Simulation summary

Formula  Symmetry  System  Method  Density of states within about 0.4 eV of the Fermi level [states/eV per atom]  Energy relative to the unstrained cell [meV/atom]  Uniaxial stress, positive in tension [GPa]
Ti₂Pt₂S₃Se₅  Pm, No. 6  +2.25% uniaxial strain along [001]  rVV10  0.294  0.837  0.587